PBEsol+U+SOC predicts that tetragonal BiCeTe (P4/nmm) (constrained to the LaBiTe lattice) has a magnetization M of 0.24 Bohr magnetons per atom.
r2SCAN predicts that tetragonal Al₆PtCoRu₄ (P4/mmm) ((001) plane strained biaxially by +1%, remaining dimensions unchanged) has a near-Fermi-level density of states (DOS, window half-width ≈ 0.4 eV) of 0.579 states/eV per atom and a half-trace of the in-plane stress tensor (compression negative) of 4.695 GPa.
r2SCAN predicts that monoclinic SnZnAg₂S₃Te (Cm) has a mean atomic volume of 24.8 Å^3/atom.
PBEsol predicts that tetragonal Al₂CoFe (P4/mmm) has a mean atomic volume of 11.4 Å^3/atom.
r2SCAN+rVV10 predicts that C6H6BrN (P21/m) (remark: doubtful) has an average electron effective mass of 4.14 m_e.
SevenNet-l3i5 (machine-learned potential) gives tetragonal Al₄InFe₅ (P4/mmm) a C44 of 105.1 GPa, a Voigt-Reuss-Hill Poisson ratio ν_VRH of 0.308, a longitudinal wave speed c_L in a polycrystal of 6.652 km/s, a speed of sound (shear waves, polycrystal) of 3.503 km/s and a Debye temperature from elastic wave velocities of 500.2 K.
LDA predicts that orthorhombic NbZrCN (Pmma) (+0.5% isotropic strain within the (001) plane) has a near-Fermi-level density of states (DOS, window half-width ≈ 0.2 eV) of 0.254 states/eV per atom.
Stillinger-Weber (force field) predicts that trigonal Hg₃STe₂ (P3m1) has a C44 of 14.79 GPa, a Voigt-Reuss-Hill Poisson ratio ν_VRH of 0.351, a longitudinal wave speed c_L in a polycrystal of 2.951 km/s, a speed of sound (shear waves, polycrystal) of 1.413 km/s and a Debye temperature from elastic wave velocities of 151.4 K.